PBEsol gives tetragonal Mg1 N4 Sn3 (No. 139) a volume of 12.7 Å³/atom.

HSE06 predicts that TiGeO4 (C2/m) has a calculated band gap of 4.40 eV.